With DFT (PBE), we obtain for rutile-type vanadium difluoride (under biaxial strain of +1% in the (001) plane) (remark: without LO-TO splitting) a highest-frequency Γ mode without LO–TO splitting of 444 cm-1.

With DFT (PBE), we obtain for Ti6MgAlC2 (P4/mmm) (remark: doubtful: it includes the strain energy of another functional's geometry) a ΔE_f of -0.51 eV per atom.

With DFT (PBEsol), we obtain for β-elemental tin a mean density of states in a window of roughly ±0.2 eV centred on E_F of 0.469 states/eV per atom and an avg. Fermi velocity v_F of 13.01 10⁵ m/s.

With revTPSS, we obtain for BiSc2AlO6 (R3) a theoretical E_g^dir of 2.604 eV.

With DFT-LDA, we obtain for RuPdZn2 (Pmm2) (under biaxial strain of -0.5% in the (010) plane) a theoretical band-gap energy of 0.00 eV.

With DFT-LDA, we obtain for CoBi2GeO6 (R3) (under biaxial strain of -2.25% in the (0001) plane) a strain along the (0001) plane normal of 2.670 %.

With DFT (PBE), we obtain for Pb2HfTiO6 (P4/mmm) (remark: doubtful) an electron band mass of 0.79 mₑ.

With DFT (PBEsol), we obtain for NaMgAs (P4/nmm) (uniaxially strained by -1.5% along [100], zero transverse strain) a theoretical band-gap energy of 1.00 eV.

Calculations on GeSi11 (Cm) (under biaxial strain of -1.6% in the (001) plane) with DFT (PBEsol) yield a strain-induced change in total energy of 6.087 meV/atom and a mean biaxial stress (tension positive) of -3.045 GPa.

With DFT (PBE), we obtain for InBN2 (R3m) a hole eff. mass (directional harmonic avg.) of 0.306 mₑ.

Calculations on a sheet of InS with HSE06@PBE yield a CBM depth below vacuum of 3.47 eV.

With DFT (PBEsol), we obtain for zinc-blende gallium(III) antimonide (F-43m) (at a pressure of 4 GPa) an average volume per atom of 26.7 Å3/atom.